Computed values

crystal & system & theory & remark & reverse activation barrier from the separately adsorbed products [eV] \\
\hline
reaction of adsorbed NH$_3$ with adsorbed Cl to give adsorbed NH$_2$ and adsorbed HCl on Mo(110) pre-covered with 5.3 Cl atoms per nm² & A = 1.12 nm² & optB88-vdW//rev-vdW-DF2 & the same calculation in rev-vdW-DF2 missed its lab check on clean surfaces' barriers; an adsorbed state may be short-lived & 0.23 \\
bond-breaking step HCOOH* → CHOH* + oxygen adatom on ruthenium (0001) with a preadsorbed CO density of 5.9 nm⁻² & A = 1.02 nm² & RPBE//rev-vdW-DF2 & an adsorbed state may be short-lived & 1.15 \\